At the ωB97X-D3(BJ) level, gaseous IrH(CH2CHCH2)Cl(CO)3 shows a dipole moment μ of 4.01 D.

According to rev-vdW-DF2, gaseous Ga(py)Cl2H (from the crystal with space group P-1, 4 formula units per primitive cell) has a dipole moment μ of 8.50 D, a Ga-Cl bond length (avg.) of 2.190 Å and a Ga-N bond length (avg.) of 2.083 Å.

According to scalar-relativistic r2SCAN, a free pair of neutral arsenic and strontium atoms (μ < 0 if Sr is δ−, lowest-energy electronic solution found) has a permanent dipole moment (PDM) at R = 1.3 Å of 0.99 D, a permanent dipole moment (PDM) at R = 1.4 Å of 1.08 D, a permanent dipole moment (PDM) at R = 1.5 Å of 0.89 D, a permanent dipole moment (PDM) at R = 1.6 Å of 0.19 D, a permanent dipole moment (PDM) at R = 1.8 Å of 3.23 D and a permanent dipole moment (PDM) at R = 2 Å of 6.08 D.

According to PBE0-D3(BJ), gaseous TiCl3(SMe) has an electric dipole moment of 2.21 D, a HOMO level of -7.85 eV, a calculated HOMO-LUMO separation of 4.45 eV, a zero-point energy (ZPE) of 113.4 kJ/mol, a S° at T = 298 K of 435 J/(mol K) and a strongest IR band position (harmonic) of 510 cm^-1.

At the ωB97M-V without VV10//ωB97X-D3(BJ) level, gaseous ZrCl2I (name: dichloroiodozirconium) shows a μ of 0.18 D.

At the rev-vdW-DF2 level, gaseous C11H23PSi (SMILES C[Si](C)(C)P1C2CCCC1CCC2) (from the crystal with space group P21/c, 4 formula units per primitive cell) shows a dipole moment μ of 1.29 D, a Si-P bond length (avg.) of 2.278 Å and a Si-C bond length (avg.) of 1.889 Å.

At the ωB97M-V without VV10//ωB97X-D3(BJ) level, gaseous MoO(acac)2 (name: bis(acetylacetonato)oxomolybdenum) shows a μ of 3.41 D.

According to ωB97M-V without VV10//ωB97X-D3(BJ), gaseous AlMe2(NHMe) (name: dimethyl(methylamido)aluminium) has a μ of 0.46 D.

According to PBE0-D3(BJ), gaseous InMe2(NMe2) has an electric dipole moment of 0.87 D, a HOMO level of -5.61 eV, a calculated HOMO-LUMO separation of 5.03 eV, a zero-point energy (ZPE) of 398.9 kJ/mol, a S° at T = 298 K of 428 J/(mol K) and a strongest IR band position (harmonic) of 2950 cm^-1.

According to PBE0-D3(BJ), gaseous CuF has a dipole moment μ of 4.99 D, a HOMO energy of -7.45 eV, a calculated HOMO/LUMO gap, ΔE(H-L) of 4.41 eV, a zero-point energy (ZPE) of 3.7 kJ/mol and a standard-state entropy at 298 K of 226 J/(mol K).

According to scalar-relativistic r2SCAN, a free pair of neutral beryllium and chromium atoms (μ < 0 if Cr is δ−, lowest-energy electronic solution found) has a permanent dipole moment (PDM) at R = 1.3 Å of 2.71 D, a permanent dipole moment (PDM) at R = 1.4 Å of 2.85 D, a permanent dipole moment (PDM) at R = 1.5 Å of 2.84 D, a permanent dipole moment (PDM) at R = 1.6 Å of 2.77 D, a permanent dipole moment (PDM) at R = 1.8 Å of 1.47 D and a permanent dipole moment (PDM) at R = 2 Å of 1.60 D.

According to scalar-relativistic r2SCAN, a free pair of neutral chromium and lutetium atoms (μ < 0 if Lu is δ−, lowest-energy electronic solution found) has a permanent dipole moment (PDM) at R = 0.3 Å of 0.75 D, a permanent dipole moment (PDM) at R = 0.35 Å of 3.09 D, a permanent dipole moment (PDM) at R = 0.4 Å of 2.60 D, a permanent dipole moment (PDM) at R = 0.45 Å of 0.68 D, a permanent dipole moment (PDM) at R = 0.5 Å of -1.08 D and a permanent dipole moment (PDM) at R = 0.6 Å of -2.59 D.

According to PBE0-D3(BJ), gaseous AlCl2(NC4H8) (NC4H8: pyrrolidino) has an electric dipole moment of 2.56 D, a HOMO level of -6.85 eV, a calculated HOMO-LUMO separation of 6.00 eV, a zero-point energy (ZPE) of 323.6 kJ/mol, a S° at T = 298 K of 407 J/(mol K) and a strongest IR band position (harmonic) of 611 cm^-1.

At the PBE0-D3(BJ) level, gaseous Pd(CO)4 shows an electric dipole moment of 0.00 D, a HOMO level of -7.58 eV, a calculated HOMO-LUMO separation of 6.62 eV, a zero-point energy (ZPE) of 76.6 kJ/mol, a S° at T = 298 K of 427 J/(mol K) and a strongest IR band position (harmonic) of 2156 cm^-1.

According to scalar-relativistic r2SCAN, a free pair of neutral potassium and rhenium atoms (μ < 0 if Re is δ−, lowest-energy electronic solution found) has a permanent dipole moment (PDM) at R = 2.2 Å of -6.14 D, a permanent dipole moment (PDM) at R = 2.4 Å of -6.49 D, a permanent dipole moment (PDM) at R = 2.6 Å of -6.81 D and a permanent dipole moment (PDM) at R = 2.8 Å of -7.16 D.

At the ωB97M-V without VV10//ωB97X-D3(BJ) level, gaseous POF2 (name: difluorooxophosphorus) shows a μ of 1.89 D.

At the ωB97X-D3(BJ) level, gaseous MoH(CH2CHCH2)(NH2)Cp(CO) shows a dipole moment μ of 2.81 D.

According to scalar-relativistic r2SCAN, a free pair of neutral titanium and bismuth atoms (μ < 0 if Bi is δ−, lowest-energy electronic solution found) has a permanent dipole moment (PDM) at R = 0.3 Å of -2.45 D, a permanent dipole moment (PDM) at R = 0.35 Å of -1.05 D, a permanent dipole moment (PDM) at R = 0.4 Å of 2.38 D, a permanent dipole moment (PDM) at R = 0.45 Å of 0.42 D, a permanent dipole moment (PDM) at R = 0.5 Å of -4.05 D and a permanent dipole moment (PDM) at R = 0.6 Å of -3.91 D.

According to rev-vdW-DF2, gaseous Si12H12O18 (SMILES O1[SiH]2O[SiH]3O[SiH]4O[SiH]1O[SiH]1O[SiH](O2)O[SiH]2O[SiH]5O[SiH](O[SiH](O2)O3)O[SiH](O[SiH](O5)O1)O4) (from the crystal with space group Pbca, 8 formula units per primitive cell) has a dipole moment μ of 0.11 D and a Si-O bond length (avg.) of 1.633 Å.

At the PBE0-D3(BJ) level, gaseous AlEt3(AsH3) shows an electric dipole moment of 2.41 D, a HOMO level of -6.59 eV, a calculated HOMO-LUMO separation of 5.92 eV, a zero-point energy (ZPE) of 570.2 kJ/mol, a S° at T = 298 K of 520 J/(mol K) and a strongest IR band position (harmonic) of 3014 cm^-1.

According to ωB97M-V without VV10//ωB97X-D3(BJ), gaseous SiMe3Cl (name: chlorotrimethylsilane) has a μ of 2.20 D.

According to ωB97M-V without VV10//ωB97X-D3(BJ), gaseous Hf(OH)4 (name: tetrahydroxohafnium) has a μ of 0.11 D.

At the scalar-relativistic r2SCAN level, a free pair of neutral carbon and aluminum atoms (μ < 0 if Al is δ−, lowest-energy electronic solution found) shows a permanent dipole moment (PDM) at R = 0.07 Å of 5.03 D, a permanent dipole moment (PDM) at R = 0.1 Å of 6.02 D, a permanent dipole moment (PDM) at R = 0.125 Å of 5.02 D, a permanent dipole moment (PDM) at R = 0.15 Å of 0.49 D, a permanent dipole moment (PDM) at R = 0.2 Å of -1.41 D and a permanent dipole moment (PDM) at R = 0.25 Å of -2.19 D.

According to PBE0-D3(BJ), gaseous BH2OH has a dipole moment μ of 1.53 D, a HOMO energy of -8.88 eV, a calculated HOMO/LUMO gap, ΔE(H-L) of 8.33 eV, a zero-point energy (ZPE) of 93.1 kJ/mol and a standard-state entropy at 298 K of 230 J/(mol K).